Calculated properties

Cu2IBr [P-4m2]
functional: PBEsol+U
remark: doubtful: it includes the strain energy of another functional's geometry
ΔE_mix vs. F-43m CuI and F-43m CuBr: 8.581 meV per atom